DFT results

Calculations on an O atom (neighbours Zn at 1.92 Å (which has 4 O), Ga at 1.92 Å (4 O), Ga at 1.94 Å (4 O), Zn at 2.40 Å (4 O); 2.75 Å from the defect) at an O vacancy holding one H (charge +1; as H on metal; the missing O was bonded to 2 In and 2 Zn; nearest metals In at 2.0 Å, Zn at 2.2 Å, In at 2.2 Å, Zn at 2.3 Å and Ga at 3.4 Å) in low-density amorphous structure of InGaZnO4 at 5.24 grams per cubic centimetre with LAK on r2SCAN geometries (remark: such values missed their lab check; a learned potential made the glass) yield a ¹⁷O C_Q of 3.52 MHz and an electric-field-gradient (EFG) asymmetry η of 0.14.
With r2SCAN with semicore states, we obtain for an O atom (bonded to 2 In and 2 Ga at 1.91 to 2.40 Å) in amorphous mixed oxide of indium, gallium and zinc in the atomic proportions 2:1:1 (pristine, quenched model 4) (remark: such values missed their lab check; a learned potential made the glass) a ¹⁷O C_Q of 1.18 MHz.
With HSE06 on r2SCAN geometries, we obtain for an O atom (bonded to 4 In; 3.41 Å from the defect) at an O vacancy (charge 0; the missing O was bonded to 4 In; nearest metals In at 1.9 Å, In at 2.1 Å, In at 2.3 Å, In at 2.3 Å and In at 3.4 Å) in amorphous mixed oxide of indium, gallium and zinc in the atomic proportions 10:1:1 (remark: such values missed their lab check; a learned potential made the glass) a ¹⁷O C_Q of 2.57 MHz.
Calculations on an O atom (bonded to 2 In and 1 Ga at 1.83 to 2.20 Å) in amorphous mixed oxide of indium, gallium and zinc in the atomic proportions 1:3:2 (pristine, quenched model 7) with HSE06 on r2SCAN geometries (remark: such values missed their lab check; a learned potential made the glass) yield a ¹⁷O C_Q of 4.91 MHz.
With LAK on r2SCAN geometries, we obtain for an O atom (bonded to 1 Ga and 2 Zn at 1.83 to 1.98 Å) (the lower in coupling of 2 such) in amorphous Ga-Zn oxide (Ga:Zn = 1:5) (defect-free, quenched sample 2) (remark: such values missed their lab check; a learned potential made the glass) a ¹⁷O C_Q of -4.05 MHz.
With DFT (r2SCAN), we obtain for an O atom (bonded to 3 In and 1 Zn; 3.96 Å from the defect) at an O vacancy (charge +2; the missing O was bonded to 3 In and 2 Zn; nearest metals In at 2.0 Å, In at 2.4 Å, Zn at 2.5 Å, Zn at 2.7 Å and In at 2.7 Å) in In-Zn-O in the amorphous phase (In:Zn at. ratio 1:1) (remark: such values missed their lab check; a learned potential made the glass) a ¹⁷O C_Q of 3.52 MHz and an electric-field-gradient (EFG) asymmetry η of 0.66.
With DFT (r2SCAN), we obtain for an O atom (bonded to 2 In, 1 Ga and 1 Zn; 2.79 Å from the defect) at interstitial H (charge +1; as a hydroxyl; nearest metals Ga at 2.3 Å, Zn at 2.4 Å, Ga at 2.8 Å, In at 3.1 Å and Zn at 3.2 Å) in amorphous In-Ga-Zn oxide (In:Ga:Zn = 4:2:3) (remark: such values missed their lab check; a learned potential made the glass; the sign means little, as η is near 1) a ¹⁷O C_Q of -3.18 MHz and an electric-field-gradient (EFG) asymmetry η of 0.99.
With LAK on r2SCAN geometries, we obtain for an O atom (bonded to 3 Ga; 3.01 Å from the defect) at interstitial H (charge +1; as a hydroxyl; nearest metals Ga at 2.4 Å, Ga at 2.4 Å, In at 2.9 Å, In at 3.1 Å and Ga at 3.1 Å) in amorphous mixed oxide of indium, gallium and zinc in the atomic proportions 2:2:1 (remark: such values missed their lab check; a learned potential made the glass) a ¹⁷O C_Q of 4.12 MHz.
With HSE06 on r2SCAN geometries, we obtain for an O atom (bonded to 4 In; 2.95 Å from the defect) at interstitial H (charge -1; as H on metal; nearest metals In at 1.8 Å, In at 2.1 Å, In at 3.1 Å, In at 3.5 Å and In at 3.7 Å) in amorphous In-Ga oxide (In:Ga = 3:1) (remark: such values missed their lab check; a learned potential made the glass; usually not the lowest form at this charge; the sign means little, as η is near 1) a ¹⁷O C_Q of 2.66 MHz.
Calculations on an O atom (bonded to 1 In and 3 Zn; to 2 In and 2 Zn without the defect; 3.64 Å from the defect) at interstitial H (charge -1; as a hydroxyl; nearest metals Zn at 2.4 Å, Zn at 2.5 Å, Zn at 2.6 Å, Ga at 2.6 Å and Zn at 3.0 Å) in amorphous mixed oxide of indium, gallium and zinc in the atomic proportions 1:3:6 with DFT (r2SCAN) (remark: such values missed their lab check; a learned potential made the glass; metals trap two of the electrons, and in HSE06 such forms are almost never as stable as charge +1; includes a lasting rearrangement of the glass) yield a ¹⁷O C_Q of 2.51 MHz and an electric-field-gradient (EFG) asymmetry η of 0.64.
With DFT (r2SCAN), we obtain for an O atom (bonded to 2 In and 1 Ga; 2.69 Å from the defect) at interstitial H (charge -1; as H on metal; nearest metals Ga at 1.6 Å, Ga at 2.1 Å, Zn at 2.9 Å, Ga at 3.2 Å and Ga at 3.2 Å) in amorphous mixed oxide of indium, gallium and zinc in the atomic proportions 2:1:2 (remark: such values missed their lab check; a learned potential made the glass; usually not the lowest form at this charge) a ¹⁷O C_Q of 5.66 MHz and an electric-field-gradient (EFG) asymmetry η of 0.18.
Calculations on an O atom (bonded to 2 In, 1 Ga and 1 Zn; to 1 In, 1 Ga and 1 Zn without the defect; 2.42 Å from the defect) at an O vacancy holding one H (charge +1; as H on metal; the missing O was bonded to 1 In, 2 Ga and 1 Zn; nearest metals Zn at 1.9 Å, In at 2.0 Å, Ga at 2.4 Å, Ga at 2.9 Å and Ga at 3.2 Å) in amorphous mixed oxide of indium, gallium and zinc in the atomic proportions 1:2:1 with DFT (r2SCAN) (remark: such values missed their lab check; a learned potential made the glass; includes a lasting rearrangement of the glass) yield a ¹⁷O C_Q of -2.69 MHz and an electric-field-gradient (EFG) asymmetry η of 0.66.
With LAK on r2SCAN geometries, we obtain for an O atom (bonded to 2 In and 1 Ga; 3.19 Å from the defect) at an O vacancy (charge +2; the missing O was bonded to 2 In and 1 Ga; nearest metals In at 2.2 Å, In at 2.2 Å, Ga at 2.3 Å, Ga at 3.5 Å and Ga at 3.5 Å) in amorphous In-Ga oxide (In:Ga = 1:1) (remark: such values missed their lab check; a learned potential made the glass) a ¹⁷O C_Q of 5.21 MHz.
Calculations on an O atom (bonded to 2 In and 1 Ga; 3.15 Å from the defect) at interstitial H (charge -1; as H on metal; nearest metals Zn at 1.8 Å, In at 1.9 Å, Ga at 2.9 Å, Zn at 3.1 Å and In at 3.1 Å) in amorphous In-Ga-Zn oxide (In:Ga:Zn = 3:2:1) with LAK on r2SCAN geometries (remark: such values missed their lab check; a learned potential made the glass; usually not the lowest form at this charge) yield a ¹⁷O C_Q of 5.53 MHz.
Calculations on an O atom (bonded to 4 Zn; 3.48 Å from the defect) at interstitial H (charge +1; as a hydroxyl; nearest metals Zn at 2.4 Å, Zn at 2.4 Å, Zn at 2.5 Å, Zn at 2.9 Å and Zn at 2.9 Å) in In-Zn-O in the amorphous phase (In:Zn at. ratio 1:3) with HSE06 on r2SCAN geometries (remark: such values missed their lab check; a learned potential made the glass) yield a ¹⁷O C_Q of -1.14 MHz.
With HSE06 on r2SCAN geometries, we obtain for an O atom (of a hydroxyl; neighbours Zn at 2.06 Å (which has 4 O), Zn at 2.11 Å (4 O), In at 2.25 Å (6 O); H at 1.001 Å; 1.0 Å from the defect) at interstitial H (charge +1; as a hydroxyl; nearest metals Zn at 2.4 Å, Zn at 2.5 Å, In at 2.5 Å, Zn at 2.5 Å and Ga at 2.6 Å) in amorphous mixed oxide of indium, gallium and zinc in the atomic proportions 5:1:6 (remark: such values missed their lab check; a learned potential made the glass) a ¹⁷O C_Q of 4.63 MHz and an electric-field-gradient (EFG) asymmetry η of 0.62.